Computed values

| formula | space group | case | functional | remark | result |
|---|---|---|---|---|---|
| YRh4Ge2 | P42/mnm, tetragonal | - | PET-OMAD-S (machine-learned potential) | - | V/N 15.8 Å^3/atom |
| Fe2Pd2Ni3Pt3 | P1 | - | LDA | - | magnetic moment 0.96 μB per atom |
| C15 YbIr2 | - | neutral ytterbium monovacancy, 24-atom supercell, Yb-rich conditions | rSCAN | doubtful: it includes the strain energy of another functional's geometry | defect formation enthalpy ΔHf 4.69 eV |
| disilver trioxide (Ag2O3) | Fdd2, orthorhombic | scandium incorporated on the silver sublattice, substituted fraction x = 1/12 | DD-PBE0+SOC | - | computed largest gap near EF 0.959 eV; computed gap between the highest occupied and lowest unoccupied levels 0.959 eV |
| Cu3Nb2O8 | P-1, triclinic | beryllium incorporated on the copper sublattice (site 1 of 2), substituted fraction x = 1/6 | BEEF-vdW | not the ground state; doubtful: it includes the strain energy of another functional's geometry | substitution energy E_sub -3.23 eV |
| NbAu2 | I4/mmm | Zr substituting for Nb, 1 in 9 | vdW-DF2 | - | DOS within ~0.4 eV of EF 0.691 states/eV per atom |
| BaI2O6 (110) | C2/c, monoclinic | 12.3 Å thin film | r2SCAN | - | IP 6.67 eV |
| HfCr2Al5 | C2/m, monoclinic | titanium incorporated on the hafnium sublattice, substituted fraction x = 1/4 | HSE06 | - | DOS within ~0.4 eV of EF 0.248 states/eV per atom; spin polarization around the Fermi energy -7.51 %; net μ_spin per cell 29.12 Bohr magnetons; maximum local spin moment 3.654 Bohr magnetons |